Calculated properties

PBEsol+SOC run on NbMnIrAl in F-43m, Ga substituting for Al, 25% Ga (remark: doubtful: the average over energy may be far from the value at the Fermi level itself, and can even change the other way) finished: density of states within about 0.4 eV of the Fermi energy = 0.301 states/eV per atom
HSE06 run on TaCo3 in P63/mmc, Ni incorporated on the Co sublattice (Ni_Co), 1 of 18 replaced finished: density of states within about 0.4 eV of the Fermi energy = 0.493 states/eV per atom
r²SCAN run on ordered Ta0.75Nb0.25Pt3 in Fmm2 finished: density of states within about 0.4 eV of the Fermi energy = 0.512 states/eV per atom, alloy formation enthalpy from the Pmmn parent compounds TaPt3 and NbPt3 = -0.144 meV atom⁻¹
r²SCAN run on PdCu2 in I4/mmm, neutral Cu on the Pd site (Cu_Pd), 27-atom simulation cell finished: density of states within about 0.4 eV of the Fermi energy = 0.277 states/eV per atom
PBEsol run on Sr2Au4CuSi3 in P-4m2, Ag incorporated on the Au sublattice (Ag_Au) (site 2 of 3), 1 of 12 replaced (remark: doubtful: it relaxed to a cell whose proportions differ from the given one's by over 8%) finished: density of states within about 0.4 eV of the Fermi energy = 0.351 states/eV per atom
HSE06 run on Nb2Mn3Al in P63/mmc, Zr substituting for Nb, 1 in 12 finished: density of states within about 0.4 eV of the Fermi energy = 0.551 states/eV per atom, DOS spin polarization near EF = 6.25 %, total spin moment ms of the cell = 50.98 μ_B, maximum spin magnetic moment on a single atom = 3.941 μ_B
LDA run on Ca3Cu2Ni2As4 in P-3m1, neutral Ni vacancy (V_Ni), 33-atom simulation cell finished: density of states within about 0.4 eV of the Fermi energy = 0.409 states/eV per atom
r²SCAN run on Nb2WTiSi4 in Pmm2, Mo incorporated on the W sublattice (Mo_W), 1 of 4 replaced finished: density of states within about 0.4 eV of the Fermi energy = 0.484 states/eV per atom
r²SCAN+SOC run on Nb12Al13Co in P2/m, far pair finished: density of states within about 0.4 eV of the Fermi energy = 0.542 states/eV per atom
LDA run on TaMo4Se10 in P1, W incorporated on the Mo sublattice (W_Mo) (site 3 of 4), 1 of 8 replaced finished: density of states within about 0.4 eV of the Fermi energy = 0.373 states/eV per atom
LDA run on Sn3Ge8Si3 in Cm, Al incorporated on the Ge sublattice (Al_Ge) (site 5 of 8), 1 of 16 replaced finished: density of states within about 0.4 eV of the Fermi energy = 0.135 states/eV per atom
PBEsol run on Sr4SbP2 in I-42d, neutral P vacancy, 28-atom cell finished: density of states within about 0.4 eV of the Fermi energy = 0.461 states/eV per atom